Computed values

Sr3CaAu2 (space group C2/m) was studied in DFT (r2SCAN), where its dNN(Au–Au) equals 3.00 angstrom, its minimum calcium–gold bond distance d_min equals 3.07 angstrom and its minimum strontium–gold bond distance d_min equals 3.16 angstrom.
C₁₃H₁₀N₂O₃ (space group P1̄) was studied in r2SCAN+rVV10, where its minimum hydrogen–nitrogen bond distance d_min equals 1.01 angstrom, its minimum carbon–hydrogen bond distance d_min equals 1.08 angstrom, its minimum carbon–nitrogen bond distance d_min equals 1.16 angstrom, its minimum carbon–oxygen bond distance d_min equals 1.23 angstrom and its dNN(C–C) equals 1.36 angstrom.
Cs₃CoCl₅ (space group I4/mcm) was studied in r2SCAN+U+rVV10, where its minimum cobalt–chlorine bond distance d_min equals 2.27 angstrom and its minimum cesium–chlorine bond distance d_min equals 3.40 angstrom.
Sr₂NiPdN (space group P4/mmm) was studied in DFT (r2SCAN), where its minimum nickel–nitrogen bond distance d_min equals 1.77 angstrom, its minimum strontium–nitrogen bond distance d_min equals 2.67 angstrom and its minimum strontium–palladium bond distance d_min equals 3.21 angstrom.
C₁₀H₂₀N₂NiS₄ (space group P2₁/c) was studied in r2SCAN+rVV10, where its minimum hydrogen–carbon bond distance d_min equals 1.09 angstrom, its minimum nitrogen–carbon bond distance d_min equals 1.32 angstrom, its minimum carbon–sulfur bond distance d_min equals 1.72 angstrom and its minimum nickel–sulfur bond distance d_min equals 2.19 angstrom.
Sr2TeCl2 (space group P-3m1) was studied in r2SCAN+rVV10, where its minimum strontium–chlorine bond distance d_min equals 2.96 angstrom and its minimum strontium–tellurium bond distance d_min equals 3.36 angstrom.
Within r2SCAN+rVV10, Ag₂PbPdCl₈ (space group P2/m) is found to have a minimum palladium–chlorine bond distance d_min of 2.37 angstrom, a minimum silver–chlorine bond distance d_min of 2.60 angstrom and a minimum lead–chlorine bond distance d_min of 2.78 angstrom.
Ti₃Ta₂Al₃ (space group Immm) was studied in DFT (r2SCAN), where its dNN(Ti–Ti) equals 2.80 angstrom, its minimum titanium–aluminum bond distance d_min equals 2.82 angstrom and its dNN(Ta–Ta) equals 2.83 angstrom.
GdCuSnSe₃ (space group Cmcm) was studied in DFT (r2SCAN), where its minimum copper–selenium bond distance d_min equals 2.44 angstrom, its minimum gadolinium–selenium bond distance d_min equals 2.89 angstrom and its minimum tin–selenium bond distance d_min equals 3.05 angstrom.
Ga₃O₃N (space group P1) was studied in DFT (r2SCAN), where its minimum gallium–nitrogen bond distance d_min equals 1.80 angstrom and its minimum gallium–oxygen bond distance d_min equals 1.84 angstrom.
NaBaMoF₆ (space group P312) was studied in r2SCAN+U, where its minimum molybdenum–fluorine bond distance d_min equals 2.07 angstrom, its minimum sodium–fluorine bond distance d_min equals 2.28 angstrom and its minimum barium–fluorine bond distance d_min equals 2.61 angstrom.
La₂Co₂In (space group Pbam) was studied in DFT (r2SCAN), where its dNN(Co–Co) equals 2.25 angstrom, its minimum cobalt–indium bond distance d_min equals 2.99 angstrom and its minimum lanthanum–cobalt bond distance d_min equals 3.00 angstrom.